First-principles data

1. surface formed when 6.3 Cl atoms per nm² are added to clean Ge(100) with p(2×2) dimer buckling, recoil ejection of Cl from the surface, outward normal impulse on an outermost chlorine atom bound to 1 surface germanium atom, recoil energy 4.026 eV, one trajectory in a 1.28 nm² simulation cell at 0 K: r²SCAN molecular dynamics kinetic energy of the chlorine atom's motion normal to the surface at 13.21 fs into the trajectory 2.97 eV, kinetic energy of the chlorine atom's motion normal to the surface at 25.29 fs into the trajectory 1.97 eV, kinetic energy of the chlorine atom's motion normal to the surface at 43.78 fs into the trajectory 1.06 eV, kinetic energy of the chlorine atom's motion normal to the surface at 68.38 fs into the trajectory 0.59 eV, kinetic energy of the chlorine atom's motion normal to the surface at 99.64 fs into the trajectory 0.37 eV